DFT results

| compound | space group | system | functional | remark | result |
|---|---|---|---|---|---|
| 5-layer stack of WS2 in AbA CaC AbA BaB AbA stacking | - | stacking notation starts at the bottom, capitals mark anions | HSE06 on r2SCAN+rVV10 geometries | not checked against measurements | valence band edge E_v at the zone centre relative to the vacuum above the top surface -5.542 eV; layer-resolved VBM weight (layer 1, numbered bottom to top) 5 %; layer-resolved VBM weight (layer 2, numbered bottom to top) 23 %; layer-resolved VBM weight (layer 3, numbered bottom to top) 38 %; layer-resolved VBM weight (layer 4, numbered bottom to top) 28 %; layer-resolved VBM weight (layer 5, numbered bottom to top) 6 % |
| amorphous In-Ga oxide (In:Ga = 3:1) | - | O atom (bonded to 4 In; 3.55 Å from the defect) at interstitial H (charge +1; as a hydroxyl; nearest metals Ga at 2.4 Å, In at 2.5 Å, Ga at 2.5 Å, In at 2.5 Å and In at 2.6 Å) | HSE06 on r2SCAN geometries | such values missed their lab check; a learned potential made the glass; the structure isn't a minimum in HSE06 | NQCC C_Q for ¹⁷O 1.99 MHz |
| splitting of adsorbed SiH2N(C(CH3)(NCH3))(CH3) into surface-bound SiH2 and N,N'-dimethylacetamidinate fragments on the (10-15) face of ruthenium | - | Me-amd: N,N'-dimethylacetamidinate | r2SCAN+rVV10//rev-vdW-DF2 | not checked against measurements | reaction energy with each species adsorbed separately -0.27 eV |
| hcp Pb | P63/mmc | r2SCAN structure | r2SCAN + Boltzmann transport with a constant mean free path | this method missed its lab check; a component's sign depends on the scattering that is assumed; the bands' parts of the mean Hall coefficient nearly cancel, so unequal scattering could change even its sign | ordinary Hall coefficient for B ∥ a and ω_cτ ≪ 1 at 295 K (R_H < 0 for electrons) -0.030 ×10⁻¹⁰ m³/C; R_H (ordinary, B → 0, B ∥ c, T = 295 K, negative if electron-like) 0.874 ×10⁻¹⁰ m³/C; 295 K ordinary Hall coeff. (low field, avg. over directions, − for electrons, + for holes) 0.272 ×10⁻¹⁰ m³/C |
| MgO | Fm-3m | Au_Mg, net charge: +1, number of unpaired electrons: 2 | DFT (r2SCAN) | - | isotropic on-site force constant of Au 22.3 eV/Å² |
| low-density amorphous InGaZnO4 (5.24 g/cm³) | - | O atom (neighbours Ga at 1.84 Å (which has 3 O), Zn at 1.89 Å (4 O), Ga at 1.91 Å (4 O); 2.87 Å from the defect) at an O vacancy (charge +1; the missing O was bonded to 2 Ga and 1 Zn; nearest metals Ga at 1.6 Å, Ga at 1.8 Å, Zn at 2.0 Å, Zn at 3.1 Å and Ga at 3.7 Å) | LAK on r2SCAN geometries | a learned potential made the glass; this form is never the stable one in HSE06 | integrated s spin density within the atom's PAW sphere 0.006 electrons; p-projected spin density integrated over the atomic PAW sphere 0.058 electrons |
| the reaction SiCl4* → SiCl3* + Cl* on W(110) | - | - | harmonic transition-state theory on r2SCAN+rVV10//rev-vdW-DF2 | the same calculation in rev-vdW-DF2 missed its lab check on barriers; the saddle is mainly another motion than the bond's breaking | log10 k_f(200 °C) in s⁻¹ 11.6; log10 k_f(300 °C) in s⁻¹ 11.7; log10 k_f(400 °C) in s⁻¹ 11.8; log₁₀(k_−1/s⁻¹), reverse step, per site with θ = 1 for each reacting adsorbate, T = 300 °C -12.7; log10 of the reactive sticking coefficient at 300 °C 0.0 |
| BaCu6As2 | P4/mmm | r2SCAN-relaxed structure | HSE06 + Boltzmann transport with a constant mean free path | the same calculation in r2SCAN missed its lab check | apparent carrier concentration from the magnitude of the mean Hall coefficient at 295 K 2.13 ×10²² cm⁻³; Hall mobility per nanometre of carrier mean free path (T = 295 K) 1.35 cm² V⁻¹ s⁻¹ |
| solid Co(C8H12)(C9H7) (C8H12 has SMILES CC1=C(C)C(C)=C1C, C9H7 has SMILES c1cc[c-]2cccc2c1) | - | crystal type: molecular, space group: P21, formula units per primitive cell: 2 | rev-vdW-DF2 | - | mean r(Co–C) 2.022 Å; shortest non-bonded C...H distance between molecules 2.67 Å; shortest intermolecular H···H distance 2.35 Å; shortest intermolecular C···C distance 3.65 Å |
| α-cristobalite SiO2(101) with 4.9 Q³ silanols/nm² | - | Hf atom (in C12H15HfO; bonded to O and 10 C, and to O of the surface) of the adsorbed product of the step O-Hf(MeCp)2(OMe)* + H2O + H2O → O-Hf(MeCp)2(OH)* + MeOH + H2O (earlier: Hf(MeCp)2Me(OMe) binds at O-H and loses Me as CH4), coverage = 0.61/nm2 | HSE06 ΔSCF on r2SCAN+rVV10 geometries | its lab check passed, but had no case like this; its calibration, in a metal, may not carry over; the product may have lower forms; less sure for a transition metal in a compound | Hf 4f7/2 binding energy (referenced to the vacuum level of the adsorbate-free surface, calibrated to one measured line) 21.84 eV |
| the transition state of the gas-phase reaction Al(CH3CH(CH3)O)(CH3)2 + Si(OH)(OSiH3)3 → Al(CH3CH(CH3)O)(CH3)(OH) + Si(CH3)(OSiH3)3 | - | singlet path; second reactant: a molecular model of a lone silanol; surface modeled: silica | ωB97X-D3(BJ) | - | forming Si–C bond length 1.98 Å; Mayer bond order of the forming Si-C bond 0.92 |
| H-loss channel forming IrO⁻ in DEA to gaseous Ir(O)H | - | - | ωB97M-V//ωB97X-D3(BJ) | not checked against measurements | thermodynamic threshold (T = 0 K) 1.08 eV |
| one Ti atom on free-standing pristine monolayer h-BN, at 2% biaxial tension | - | - | r2SCAN+rVV10 | not checked against measurements; assumes that the spin changes freely | barrier to cross the sheet from its landing position 4.90 eV |
| amorphous oxide of Ga and Zn in the atomic ratio 1:2 | - | Ga atom (neighbours O at 1.79, 1.84 and 1.86 Å; H at 1.65 Å; nearest metal Zn at 2.98 Å; 1.65 Å from the defect) at an O vacancy holding one H (charge +1; as H on metal; the missing O was bonded to 2 Ga and 1 Zn; nearest metals Ga at 1.8 Å, Zn at 1.9 Å, Zn at 2.5 Å, Ga at 3.2 Å and Zn at 3.6 Å) | r2SCAN ΔSCF | not checked against measurements; a learned potential made the glass; includes a lasting rearrangement of the glass; without the cell's charged background, about 0.2 eV higher per unit of positive charge | Ga 2p XPS binding energy shift vs. the mean over Ga atoms in the defect-free film -0.07 eV |
| Si(111), with one H on each top Si atom | - | etch step (*Si)3Si• + CHF3(g) → (*Si)3SiF + CHF2(g) (the dangling bond taking F from CHF3), 1.15 nm² cell | transition-state theory on r2SCAN+rVV10 | this method missed its lab check on barriers; semilocal DFT tends to lower or remove radicals' barriers | base-10 logarithm of the reaction rate in s⁻¹ per unoccupied site, starting from the gaseous reactant at 1 Torr and 25 °C -14.0; base-10 logarithm of the reaction rate in s⁻¹ per unoccupied site, starting from the gaseous reactant at 1 Torr and 250 °C -6.6; base-10 logarithm of the reaction rate in s⁻¹ per unoccupied site, starting from the gaseous reactant at 1 Torr and 600 °C -2.5; base-10 logarithm of the first-order rate constant in s⁻¹ for reaction of the adsorbed reactant at 25 °C -5.7; base-10 logarithm of the first-order rate constant in s⁻¹ for reaction of the adsorbed reactant at 250 °C 2.3 |
| single K atom on freestanding h-BN monolayer with a 21.8° tilt grain boundary of pentagon-heptagon (5-7) pairs containing N-N bonds | - | - | RPBE on r2SCAN+rVV10 geometries | the same calculation in r2SCAN+rVV10 missed its lab check | E_bind at the most favourable binding site, free-atom reference, positive when bound 0.13 eV; energy at the penetration transition state, referenced to the free atom 6.88 eV; ΔE_min (ref. adatom on pristine sheet) -0.21 eV; transition-state energy for passing through the sheet, relative to an adatom on the pristine sheet 6.80 eV |
| In-Ga-Zn oxide (amorphous, 5:1:3 metal atomic ratio) | - | In atom (bonded to 6 O; 2.16 Å from the defect) at an O vacancy (charge +2; the missing O was bonded to 4 In; nearest metals In at 2.2 Å, In at 2.4 Å, In at 2.4 Å, In at 2.4 Å and Zn at 3.6 Å) | HSE06 on r2SCAN geometries | such values missed their lab check, which had only other elements; a learned potential made the glass | ¹¹⁵In NQCC (C_Q) 191 MHz |
| Cl on O's site in amorphous In-Zn oxide (In:Zn = 1:3) | - | at an O site originally bonded to Zn at 1.92 Å, Zn at 1.96 Å, Zn at 1.99 Å, Zn at 2.02 Å, Fermi level at the conduction band minimum, against ½Cl2 and ½O2 | HSE06 (relaxed in HSE06) | a learned potential made the glass; not checked against measurements; one site in one model; includes a lasting rearrangement of the glass | E_form, charge state +1 0.54 eV |
| polar orthorhombic (Pca21) HfO2 with Si on 3.12% of the cation sites and uncompensated vacancies on 1.56% of the O sites | - | stress-free, one quasi-random Hf31SiO63 cell, uniform polarization reversal with the polar and spacer layers swapping roles | DFT (PBEsol) | not checked against measurements; another path to the same state is lower | barrier height for polarization switching 90.1 meV per formula unit |
| Bi⁻ formation from gas-phase BiO⁻ by oxygen atom loss | - | - | ωB97M-V//ωB97X-D3(BJ) | not checked against measurements | dissociation energy at 0 K 3.66 eV |
| the gas-phase reaction MnCp(CO)2(NCMe) → MnCp(CO)2 + MeCN | - | NCMe: acetonitrile | a collision-limit estimate on ωB97M(2)//PBE0-D3(BJ) | not checked against measurements; far from the other functionals; a ground state's spin is unsure | common logarithm of an upper bound on the high-pressure-limit rate constant in s⁻¹ at 200 °C -3.7; common logarithm of an upper bound on the high-pressure-limit rate constant in s⁻¹ at 300 °C 0.2; common logarithm of an upper bound on the high-pressure-limit rate constant in s⁻¹ at 400 °C 3.0 |
| gaseous CoF3 | - | name: cobalt trifluoride | B2GP-PLYP-D3(BJ)//ωB97X-D3(BJ) | not checked against measurements; an electronic state is unsure | adiabatic electron affinity E_ea 3.96 eV; vertical electron detachment energy of the anion 4.60 eV |
| Al2SiO5 in the amorphous state | - | reaction Al-O + H2O → Al-OH + H-O of one molecule with one Al-O bond, site-averaged over 3 representative bonds | r2SCAN on r2SCAN+rVV10 geometries | barely checked against measurements; a learned potential made the glass; probably about 0.2 eV too low, to judge by coupled cluster on molecules; the search is unsure in glasses with a metal; at some sites the attacked bond doesn't fully break | E_TS (vs. free gas + empty glass) 1.88 eV |
| wurtzite AlN | P63mc | Ge on N's site, net spin 1 μB at charge 0 and 0 μB at charge -1 | r2SCAN + one-dimensional multiphonon theory with HSE06 coupling | from an extrapolated curve; other routes probably dominate; such values missed their lab check badly, and real capture can be far faster | direct non-radiative multiphonon capture cross-section for holes at room temperature, defect initially in charge state -1 3.1e-23 cm² |